Simulation summary

DD-PBE0 on HSE06 geometries predicts that the C–Mg complex (C_Al–Mg_Al) in corundum (Al2O3) (charge -1, spin 1/2, about C1 symmetry, nucleus: O with 1 C at 1.41 Å and 3 Al at 1.95 to 2.13 Å, 1.41 Å from the atom with the most spin) has an isotropic ¹⁷O hyperfine constant A_iso of -34.0 MHz, an anisotropic part b of the ¹⁷O hyperfine interaction (A∥ = a_iso + 2b) of -10.8 MHz, a ¹⁷O nuclear quadrupole coupling e²Qq/h of -8.92 MHz and a ∫(ρ↑ − ρ↓) dV over the atom's Voronoi cell of 0.053 electrons. HISS gives the (V_O + F) complex near the SiO2/Si0.75Ge0.25(110) interface with Si0.75Ge0.25 coherently strained to Si (in the amorphous SiO2, 0.3 Å away from interface 1) (remark: one site in one model; not checked against measurements) an E_pass (vs. F2 molecules, E_F at Si0.75Ge0.25 midgap, exothermic if negative) of -3.60 eV and a passivation energy ΔE_pass with HF as precursor and 1/2 H2 as by-product (negative = exothermic), E_F at midgap of Si0.75Ge0.25 of -0.56 eV. HSE06 gives Si on N's site with added H near the interface of Si3N4 on the polar faces of GaN (3.9 Å from the Si3N4/Ga-face GaN(0001) interface (interface 1), on the GaN side) (remark: one site in one model; includes a wider rearrangement of the stack; its depth differs with its charge; not checked against measurements) an energy gain on capture of a free H atom (positive if bound) without change of the charge state +3 of 1.47 eV, an energy gain on capture of a free H atom (positive if bound) without change of the charge state +2 of 2.10 eV, an energy gain on capture of a free H atom (positive if bound) without change of the charge state +1 of 2.35 eV, an energy gain on capture of a free H atom (positive if bound) without change of the charge state 0 of 2.42 eV, a hydrogen binding energy referenced to the free atom (Fermi energy at the GaN valence-band maximum, positive if favourable) of 2.99 eV and a binding energy relative to an isolated H atom with the Fermi level at midgap of GaN (positive = bound) of 1.47 eV. HSE06 gives H_i in the interfacial region of SiO2 on Ge(001) (z = 0.4 Å into a-SiO2 (z = 0 at interface 2), nearest bonded atoms 1 O at q = +1 and 1 O at q = -1) (remark: one site in one model; the H stays a proton, with its electrons on the stack's own atoms) a total spin moment in charge state 0 of 1 Bohr magnetons, a minimum bond length at the H atom (H–O bond), charge state 0 of 0.963 Å, an IAO charge of the H atom, charge state 0 of 0.40 e and a Hirshfeld spin moment of the Ge atom carrying the most spin, charge state 0 of 0.42 Bohr magnetons. HSE06 predicts that the chlorine-on-oxygen substitutional defect in amorphous indium-gallium-zinc oxide (In:Ga:Zn molar ratio of 5:1:6) (3-fold O site, pre-defect bonds to In of 2.14/2.20/2.21 Å) (remark: a learned potential made the glass; not checked against measurements; one site in one model; includes a lasting rearrangement of the glass) has a Fermi level, counted upwards from the conduction band minimum, at which the ion takes two electrons and parts into a neutral O vacancy and a distant ion (charge +1) of 0.45 eV. HSE06 gives the Si–vacancy complex (Si_Hf–V_Hf) in zircon-type HfSiO4 (charge -1, spin 1/2, about C1 symmetry, nucleus: O with 1 Si at 1.70 Å and 1 Hf at 2.36 Å, with the most spin) a principal component of A(¹⁷O) with the smallest absolute value of 87.8 MHz, a ¹⁷O HFC principal value A_ii (second largest in magnitude) of 91.0 MHz, a ¹⁷O HFC principal value A_ii (greatest in magnitude) of -301 MHz and a core correction A_1c to the ¹⁷O Fermi-contact hyperfine coupling of 110 MHz. r2SCAN+rVV10 predicts that tetragonal (P42/nmc) Hf0.25Zr0.75O2 with Ti on 3.12% of the cation sites (stress-free, one quasi-random Zr24Hf7TiO64 cell) has a volumetric mass density of 7.015 g cm⁻³ and an ω_eff of the polar phonons of 199 cm⁻¹. RPBE//rev-vdW-DF2 predicts that CHCHCHC on (110)-oriented tetragonal MoSi2 with a mixed Mo/Si terminating layer (remark: the same calculation in rev-vdW-DF2 missed its lab check) has a formation energy (reference species: CH4(g), H2(g)) of 5.29 eV. ωB97M-V/SMD//B3LYP-D4 gives Si-F bond breaking on halogen-etched silicon with H2O as the attacking species (Si(SiH3)3-F cluster, aq.) (associative route in pure H₂O, 2 explicit waters in addition to the reactants) (remark: this method missed its lab check) a reactant complex (RC) electronic energy relative to infinitely separated reactants of -32.7 kJ mol⁻¹, an electronic energy of TS1 (Si–O bond formation) relative to the isolated reactants of 21.9 kJ mol⁻¹, a ΔE_el (separated reactants → INT1 adduct) of 17.9 kJ mol⁻¹, an electronic energy of the hydrogen-transfer transition state (TS2) referenced to the infinitely separated reactants of 25.2 kJ mol⁻¹, an E_el(INT2, adduct) − E_el(separated reactants) of 23.0 kJ mol⁻¹ and a relative electronic energy of TS3 (Si-F bond breaking with 2 H transfers) vs. separated reactants of 28.9 kJ mol⁻¹. ωB97X-D3(BJ) gives the prereaction complex for the ligand exchange SiBr(CH3)3(g) + Al(CH3)3(g) → Si(CH3)4(g) + Al(CH3)2Br(g) (spin singlet) a ΔS(298 K, 1 bar) relative to separated reactants of -156.0 J/(mol K) and a Hirshfeld group charge Q of the atoms originating from the first reactant of 0.26 e. PBEsol ΔSCF on r2SCAN geometries gives Zr on Hf's site next to interstitial Cu in monoclinic HfO2 in P21/c (charge +1, atom: Cu with 4 O at 1.91 to 2.44 Å, 2 Hf at 2.57 to 2.68 Å and 1 Zr at 2.70 Å, part of the defect) (remark: such values missed their lab check, which had only other elements) a Cu 2p core-level shift with respect to Cu_Hf in the -3 charge state of 3.12 eV. r2SCAN+rVV10 predicts that AlN(0001) with every outermost Al singly capped (OH:H2O = 3:1), after adsorptive uptake of 1.0 HCl nm⁻² (surface area of 1.00 nm² per cell) (remark: a rebuilt layer, which a real surface needn't reach; the polar slab has an unscreened field; the starting surface has a lower form) has a valence band edge of the top half of the slab, referenced to the vacuum level of -7.30 eV and a conduction band minimum of the slab's upper half relative to vacuum of -2.45 eV. r2SCAN+rVV10 gives the etch step *OH + *OH → *O + H2O(g) (H2O forming from OH and a neighbouring OH; once the site has reacted with 2 HBr) on bare bixbyite Y2O3(111) slab (simulation cell of 1.94 nm²) (remark: the initial surface may have a lower form) a zero-point contribution to the reaction energy, to separated products of -0.07 eV. ωB97M-V/SMD//B3LYP-D4 predicts that silicon cluster Si(SiH3)2F-H: Si-H cleavage by aqueous OH⁻ with N(CH3)4⁺ (associative route in 1 M pre-associated etchant with 3 extra explicit solvent waters) (remark: this method missed its lab check; the change with temperature is unreliable) has a Gibbs free energy barrier at 80 °C (largest rise from the reactants or any preceding minimum) of 53.8 kJ mol⁻¹ and a decadic logarithm of the Eyring–Polanyi rate per bond in s⁻¹ at 80 °C with the pre-formed etchant complex at 1 mol dm⁻³ of 4.9. LAK on r2SCAN geometries predicts that an O atom (bonded to 3 In; 2.18 Å from the defect) at interstitial H (charge +1; as a hydroxyl; nearest metals Ga at 2.4 Å, In at 2.6 Å, Ga at 2.6 Å, In at 2.9 Å and In at 2.9 Å) in amorphous In-Ga-Zn oxide (In:Ga:Zn = 3:1:1) (remark: such values missed their lab check; a learned potential made the glass) has an electric quadrupole coupling constant C_Q of the O-17 nucleus of 3.26 MHz. HSE06 predicts that the nitrogen-on-oxygen substitutional defect in amorphous indium-gallium-zinc oxide (In:Ga:Zn molar ratio of 2:2:1) (O site originally coordinated by two Ga at 1.85 and 1.86 Å and one In at 2.25 Å) (remark: a learned potential made the glass; not checked against measurements, and a related check on crystals missed; one site in one model; includes a lasting rearrangement of the glass) has a transition level (+/-) above E_v of 1.88 eV.